Calculated properties

[an NMR calculation (GIPAW in r²SCAN-L, calibrated on measured shifts)] Na2Si4O9 (P21/c, #14), element: Si: average isotropic NMR chemical shift of silicon-29 = -97 ppm